Computed values

Q: What does PET-OMAD-S (machine-learned potential) give for hexagonal Ti4AlSnC2 (P-6m2)?
A: The mean atomic volume is 14 A^3/atom.

Task: estimate the DFT-PBEsol result for orthorhombic Na2LiTlI4 (Cmmm) (+1% biaxial strain in (010), no Poisson relaxation).
Answer: static dielectric constant ε_0 14

Task: estimate the DFT-PBEsol result for Ag2CuAuSb2 (P-4m2).
Answer: mean atomic volume 19 A^3/atom

Task: estimate the DFT-r2SCAN result for tetragonal LuFeNO (P4/mmm) (remark: doubtful: the run may have ended in a false, metastable or unconverged electronic or spin state).
Answer: calculated E_g 0.0 eV

Task: estimate the SevenNet-0+D3(BJ) (machine-learned potential) result for rhombohedral LiLaSn2O6 (R3).
Answer: minimum optical phonon frequency ω_min at the Γ point (imaginary modes negative) 95.57 1/cm

Q: What does DFT-PBEsol give for tetragonal Sr2Mn2OTe2F2 (I4/mmm) (ε_[110] = -1%, uniaxial) (remark: without LO-TO splitting)?
A: The top zone-centre optical mode is 351 1/cm.

Q: What does SevenNet-l3i5 (machine-learned potential) give for tetragonal Sr2RuGaN (P4/mmm) (remark: without LO-TO splitting)?
A: The top zone-centre optical mode is 259 1/cm.

Task: estimate the DFT-r2SCAN result for MoGeSi (C2/m).
Answer: calculated E_g 0.0 eV

Task: estimate the HSE12s result for hexagonal CaSc3 (P-6m2).
Answer: calculated E_g 0.0 eV

Q: What does DFT-PBEsol give for scheelite-type SrWO4?
A: The C33 is 104.6 GPa, the C44 is 31.16 GPa, the Poisson's ratio from the Hill-averaged bulk and shear moduli is 0.306, the longitudinal wave speed c_L in a polycrystal is 4.219 km s⁻¹, the isotropic aggregate V_S is 2.230 km s⁻¹ and the θ_D from elastic constants is 304.5 K.

Task: estimate the r²SCAN+D4 result for rhombohedral HgZn3S3Te (R3m) (ε_[1-100] = +1.6%, uniaxial).
Answer: mean atomic volume 23 A^3/atom

Task: estimate the PBEsol+DMFT result for monoclinic Ti2SSeTe2 (Pm) (constrained to the Hf2SSeTe2 lattice).
Answer: largest persistent d-electron local moment in the paramagnet 0.093 μB, largest instantaneous d-electron local moment 1.477 μB and effective mass enhancement 1.163